Computed values

* GdTeSe2O (P4/nmm): PBEsol volume 21.9 Å³ per atom
* Hf2Zr3TiN6 (P-62m): r²SCAN intrinsic resistivity at 300 K 24.7 μΩ cm